{"compound": "LaInOSe2", "space_group": "P4/nmm", "system": "(101) surface, 7.8 Å film", "method": "N12", "remark": "doubtful: it includes the strain energy of another functional's geometry", "surface energy [J/m2]": 0.34}
{"compound": "TiSnS4", "space_group": "Imma", "system": "(110) surface, 7.5 Å film", "method": "revTPSS", "remark": "doubtful: it includes the strain energy of another functional's geometry", "surface energy [J/m2]": 0.33}
{"compound": "MgPb2Sn2S5", "space_group": "R3m", "system": "(11-20) surface, 4.0 Å film", "method": "r²SCAN+SOC", "remark": "doubtful: it includes the strain energy of another functional's geometry", "surface energy [J/m2]": 0.11}
{"compound": "ScCuGa2", "space_group": "Cmcm", "system": "(010) surface, 9.6 Å film", "method": "optPBE-vdW", "remark": "doubtful: it includes the strain energy of another functional's geometry", "surface energy [J/m2]": 1.18}
{"compound": "BaMnIrAs2(100)", "space_group": "I-4m2", "system": "film thickness 3.9 Å", "method": "optB86b-vdW+SOC", "remark": "not the ground state; doubtful: it includes the strain energy of another functional's geometry", "surface energy [J/m2]": 1.08}
{"compound": "GeSb2Se2Te2", "space_group": "R-3m", "system": "(10-11) surface, 10.6 Å film", "method": "r²SCAN+rVV10", "remark": "doubtful: it includes the strain energy of another functional's geometry", "surface energy [J/m2]": 0.29}
{"compound": "LaCuCoP2(100)", "space_group": "I-4m2", "system": "film thickness 3.9 Å", "method": "HSEsol", "remark": "doubtful: it includes the strain energy of another functional's geometry", "surface energy [J/m2]": 1.25}
{"compound": "TiNi2Ga", "space_group": "P4/mmm", "system": "(110) surface, 8.5 Å film", "method": "DFT (PBEsol)", "surface energy [J/m2]": 1.42}
{"compound": "Au2Sn3", "space_group": "R-3c", "system": "(10-11) surface, 11.7 Å film", "method": "PET-OMat-S (machine-learned potential)", "surface energy [J/m2]": 0.37}
{"compound": "NaSrBi(10-10)", "space_group": "P-62m", "system": "film thickness 21.6 Å", "method": "DFT (PBEsol)", "surface energy [J/m2]": 0.63}
{"compound": "Ca2Pd3(100)", "space_group": "P4/mbm", "system": "film thickness 7.0 Å", "method": "r²SCAN+rVV10+SOC", "remark": "doubtful: it includes the strain energy of another functional's geometry", "surface energy [J/m2]": 1.20}
{"compound": "Sr2MgBi2(100)", "space_group": "Cmc2_1", "system": "film thickness 9.7 Å", "method": "DFT (PBEsol)", "surface energy [J/m2]": 0.73}
{"compound": "ScAlGe", "space_group": "C2/m", "system": "(100) surface, 12.3 Å film", "method": "DFT-LDA", "remark": "doubtful: it includes the strain energy of another functional's geometry", "surface energy [J/m2]": 1.22}
{"compound": "Al2PSb", "space_group": "R3m", "system": "(11-20) surface, 6.2 Å film", "method": "r²SCAN+D3(BJ)-ATM+SOC", "remark": "doubtful: it includes the strain energy of another functional's geometry", "surface energy [J/m2]": 0.83}
{"compound": "SrZnGa2(001)", "space_group": "Cmcm", "system": "film thickness 13.4 Å", "method": "DFT (PBEsol)", "surface energy [J/m2]": 0.47}
{"compound": "Mg2CdZnSe4", "space_group": "Cm", "system": "(010) surface, 6.3 Å film", "method": "r2SCAN meta-GGA", "surface energy [J/m2]": 0.44}
{"compound": "Mg2SnSiP4(100)", "space_group": "I-4", "system": "film thickness 11.6 Å", "method": "DFT (PBEsol)", "surface energy [J/m2]": 0.93}
{"compound": "LaSnSe(100)", "space_group": "P4/nmm", "system": "film thickness 4.2 Å", "method": "PET-OMat-S (machine-learned potential)", "surface energy [J/m2]": 0.52}
{"compound": "Bi5Sb7(010)", "space_group": "Cm", "system": "film thickness 13.2 Å", "method": "MACE-MPA-0 (machine-learned potential)", "remark": "doubtful: the cells may differ in a second way, such as a distortion that only some of them made, so their differences needn't come from the stated change", "surface energy [J/m2]": 0.34}
{"compound": "Sc2PtPd(110)", "space_group": "Fm-3m", "system": "film thickness 9.2 Å", "method": "SevenNet-l3i5 (machine-learned potential)", "surface energy [J/m2]": 0.82}
{"compound": "BaSrIn(110)", "space_group": "F-43m", "system": "film thickness 11.5 Å", "method": "r2SCAN meta-GGA", "surface energy [J/m2]": 0.45}
{"compound": "YBiV2O8(100)", "space_group": "I-4m2", "system": "film thickness 3.6 Å", "method": "HSE06 hybrid DFT", "surface energy [J/m2]": 0.48}
{"compound": "Ag5Se4(101)", "space_group": "I4/m", "system": "film thickness 11.8 Å", "method": "PET-MAD-S 1.6 (machine-learned potential)", "remark": "doubtful: the cells may differ in a second way, such as a distortion that only some of them made, so their differences needn't come from the stated change", "surface energy [J/m2]": 0.11}
{"compound": "HgAs2(11-20)", "space_group": "P-3m1", "system": "film thickness 11.1 Å", "method": "DFT-LDA", "remark": "doubtful: it includes the strain energy of another functional's geometry", "surface energy [J/m2]": 0.47}
{"compound": "Hf5Mn4Ga", "space_group": "P4/mmm", "system": "(110) surface, 8.9 Å film", "method": "DFT (PBEsol)", "surface energy [J/m2]": 2.24}
{"compound": "Sc2S2Te(010)", "space_group": "Immm", "system": "film thickness 7.6 Å", "method": "HSE06 hybrid DFT", "surface energy [J/m2]": 0.38}
{"compound": "VPt3", "space_group": "P63/mmc", "system": "(0001) surface, 4.5 Å film", "method": "AM05", "remark": "doubtful: it includes the strain energy of another functional's geometry", "surface energy [J/m2]": 2.13}
{"compound": "Rb2SnZn2Te4(010)", "space_group": "C2/m", "system": "film thickness 6.7 Å", "method": "DFT (PBEsol)", "surface energy [J/m2]": 0.33}
{"compound": "SrZnBiH", "space_group": "P3m1", "system": "(11-20) surface, 11.2 Å film", "method": "r2SCAN meta-GGA", "surface energy [J/m2]": 0.58}
{"compound": "AuCuNi3Sn2(010)", "space_group": "Cm", "system": "film thickness 3.9 Å", "method": "r2SCAN meta-GGA", "surface energy [J/m2]": 1.13}
{"compound": "Ca5ZnO6(010)", "space_group": "C2/m", "system": "film thickness 5.0 Å", "method": "DFT-LDA", "remark": "doubtful: it includes the strain energy of another functional's geometry", "surface energy [J/m2]": 1.81}
{"compound": "SrHfIr2Al(100)", "space_group": "I-4m2", "system": "film thickness 12.7 Å", "method": "DFT (PBEsol)", "surface energy [J/m2]": 1.51}